Calculated properties

LDA predicts that In₅Ti₄Zn [P4/mmm] has a density of states N(E) averaged over approximately EF ± 0.2 eV of 0.861 states/eV per atom.
HSE06 gives HoPo [I4/mmm] (biaxially strained by +3% in the (001) plane) (remark: doubtful: the cells may be in different spin or electronic states, so their differences needn't come from the stated change) a largest atomic spin magnetic moment of 3.049 μB.
r2SCAN gives Cd₄Rb₃CsO₂S₄ [P1] an average volume per atom of 26.1 Å^3/atom.
MACE-MPA-0 (machine-learned potential) predicts that TaMo2 [P63/mmc] has an average volume per atom of 16.7 Å^3/atom.
PBEsol gives ordered Sn₀.₆₂₅Si₀.₃₇₅ [P4̄m2] (under +2.25% shear between [110] and [001]) a density of states N(E) averaged over approximately EF ± 0.2 eV of 0.148 states/eV per atom, a strain energy Es of 1.539 meV per atom and a tangential stress of 0.765 GPa.
HSE12s predicts that Ag₃LaO₄ [Pm3̄n] has a density of states N(E) averaged over approximately EF ± 0.4 eV of 0.292 states/eV per atom.
HSE06 predicts that ZnSnCu₂O₄ [P2/m] (pressure: 16 GPa) has an E_onset (α = 10 μm⁻¹) of 4.026 eV, a spectral reflectance at 589 nm of 14.41 %, an index of refraction n for 589 nm light of 2.224, a k at 589 nm of 0.000, an index of refraction n for 193 nm light of 1.540 and a k at 193 nm of 0.925.
PBEsol predicts that LaNaK₂F₆ [I4/m] has an average volume per atom of 17.7 Å^3/atom.
r²SCAN+D3(BJ) predicts that C₂₈H₂₀N₂O₂S₂ [P2₁/c] (pressure: 0.5 GPa) has a c of 17.03 Å, a density ρ of 1.562 g/cc, an avg. NN distance rNN of 1.173 Å, a shortest C–neighbor distance in the first coordination shell of 1.079 Å, a d_max from C to its first coordination shell of 1.510 Å and a dilatation ΔV/V of -3.324 %.
MACE-MPA-0+D3(BJ) (machine-learned potential) gives SbSeBr [P6₃mc] an average volume per atom of 30.6 Å^3/atom.
r2SCAN gives Au₃Ag₅ [P2/m] a density ρ of 13.51 g/cc, an avg. NN distance rNN of 2.875 Å, a cell length a of 7.135 Å, a lattice constant b of 2.884 Å, a c of 7.140 Å and a conventional unit cell angle β of 109.0 deg.
BEEF-vdW gives LaPdAs [I41md] a Hill shear modulus of 30.40 GPa, an E_VRH of 81.79 GPa, a c11 of 129.6 GPa, a c12 of 64.71 GPa, a c13 of 62.80 GPa and a c33 of 155.2 GPa.
LDA gives Ca2MnO4 [I4/mmm] (remark: not the ground state; doubtful: it includes the strain energy of another functional's geometry) an E_f of -2.86 eV per atom.
HSE06 predicts that GaInAl2N4 [C2/m] (+1.5% uniaxial strain along [001]) has a d_max from Al to its first coordination shell of 2.238 Å and an average strain perpendicular to the loading direction of -0.336 %.
r²SCAN-L predicts that LiBaSeF [P4/nmm] has a me* of 0.66 m₀.
MACE-MPA-0 (machine-learned potential) gives Pt6SiSb [P4/mmm] an average volume per atom of 16.0 Å^3/atom.